First-principles data

gas-phase reaction SnF4 + NH3 → SnF3(NH2) + HF by CCSD(T)//PBE0-D3(BJ) (remark: not checked against measurements) → ΔrH(298 K) 15.8 kJ mol⁻¹
gas-phase reaction TiEt4 → TiHEt3 + C2H4 by PBE0-D3(BJ) (remark: not checked against measurements) → ΔrH(298 K) 147.3 kJ mol⁻¹, molar reaction entropy Δ_rS_m at 298 K and 1 bar 147 J/(mol K)
gas-phase reaction Ge(OtBu)4 + H2S → Ge(OtBu)3(SH) + tBuOH by ωB97M(2)//PBE0-D3(BJ) (remark: not checked against measurements) → ΔrH(298 K) 7.6 kJ mol⁻¹
gas-phase reaction Al(iPr)3 + NH3 → Al(iPr)2(NH2) + C3H8 by r²SCAN-D4//PBE0-D3(BJ) (remark: not checked against measurements) → ΔrH(298 K) -122.9 kJ mol⁻¹
gas-phase insertion reaction of SiH2 with TaCl5 giving Ta(SiH2Cl)Cl4 by CCSD(T)//ωB97X-D3(BJ) (remark: the same calculation in ωB97M-V missed its lab check on transition metals' reaction enthalpies; the bond is only partly broken in the product) → reaction enthalpy ΔHr (298 K) -196.7 kJ mol⁻¹
the gas-phase reaction Al(C2H5)2Br → Al(C2H5)(CH2)Br + CH3 by r²SCAN+rVV10//PBE0-D3(BJ) (remark: not checked against measurements) → heat of reaction, ΔH, at 298 K 314.1 kJ mol⁻¹
the gas-phase reaction ZnH(SH) → Zn + H2S by ωB97M-V//PBE0-D3(BJ) (remark: not checked against measurements) → ΔrH(298 K) 73.7 kJ mol⁻¹, G(products) − G(reactants) at 298 K and 1 bar 44 kJ mol⁻¹, G(products) − G(reactants) at 500 K and 1 bar 25 kJ mol⁻¹, G(products) − G(reactants) at 700 K and 1 bar 5 kJ mol⁻¹
gas-phase reaction BH2(NiPr2) → BH + HNiPr2 by ωB97M(2)//PBE0-D3(BJ) (remark: not checked against measurements) → ΔrH(298 K) 506.5 kJ mol⁻¹
gas-phase reaction CH3CH(CH3)NCHCH3 → CH3CHCH3 + CH3CHN by ωB97M(2)//PBE0-D3(BJ) (remark: not checked against measurements) → heat of reaction, ΔH, at 298 K 321.1 kJ mol⁻¹
gas-phase reaction Nb(CH3O)5 → NbO(CH3O)4 + CH3 by RPBE//PBE0-D3(BJ) (remark: not checked against measurements) → heat of reaction, ΔH, at 298 K 290.9 kJ mol⁻¹
gas-phase reaction CH3NCHC(CH2)OH → CH2CCHNCH2 + H2O by CCSD(T)//PBE0-D3(BJ) (remark: not checked against measurements) → heat of reaction, ΔH, at 298 K 145.8 kJ mol⁻¹
oxidative addition Ni(PF3)3(g) + Si2H6(g) → Ni(SiH3)2(PF3)3(g) by PW6B95-D3(BJ)//ωB97X-D3(BJ) (remark: the same calculation in ωB97M-V missed its lab check on transition metals' reaction enthalpies) → reaction enthalpy ΔHr (298 K) -64.6 kJ mol⁻¹